Calculated properties

Q: What does r2SCAN+rVV10 give for a Cl atom (in Cl2HSi; bonded to Si) of reacted SiHCl3 (split into Cl2HSi (on Cu and O) and Cl (on Cu)) on clean Cu2O(111) slab (adsorbed at a surface density of 0.81 × 10¹⁴ per cm²) (remark: another termination may be more stable; the surface is metastable, as it has a lower form; includes a rearrangement of the slab; other products may be lower)?
A: The bond length Cl-Si is 2.02 Å and the height above the adsorbate-free surface's top heavy atom is 2.9 Å.

Task: estimate the r2SCAN+rVV10 result for the reaction O-Ti(OEt)3* + H → O-Ti(OEt)2* + EtOH (ligand's removal by a hydrogen atom; following O-H* + Ti(OEt)4 → O-Ti(OEt)3* + EtOH; the grafted Ti is bonded to one O of the surface) on α-cristobalite SiO2(101) with 4.9 single silanols per nm² (1.63 nm² cell).
Answer: calculated gap of the thin slab with its surface states (before the step) 4.54 eV, calculated gap of the thin slab with its surface states (at the transition state) 1.82 eV and calculated gap of the thin slab with its surface states (after the step, with any gaseous product gone) 1.60 eV

Q: What does DD-PBE0 on HSE06 geometries give for Ir_Al in alpha-Al2O3 (charge -2, spin 1, about C3 symmetry, nucleus: Al with 6 O at 1.81 to 2.08 Å, 2.76 Å from the atom with the most spin, mean of 3 alike) (remark: this charge is never the stable one)?
A: The quadrupole coupling eQVzz/h of ²⁷Al is -3.10 MHz and the net spin on the atom (in its Voronoi cell) is 0.000 electrons.

Q: What does DFT-r2SCAN give for a Zn atom (bonded to 4 O; 3.32 Å from the defect) at an O vacancy (charge +2; the missing O was bonded to 2 In and 1 Ga; nearest metals Ga at 2.1 Å, In at 2.2 Å, In at 2.3 Å, In at 3.2 Å and Zn at 3.3 Å) in amorphous InGaZnO_x (In/Ga/Zn molar ratio 3/1/1) (remark: not checked against measurements; a learned potential made the glass; includes a lasting rearrangement of the glass; without the cell's charged background, about 0.2 eV higher per unit of positive charge; with the core hole its sign may differ)?
A: The initial-state Zn 1s binding-energy shift (relative to its element's mean in the defect-free film) is 0.25 eV and the initial-state Zn 1s binding-energy shift (relative to the same atom without the defect) is -0.07 eV.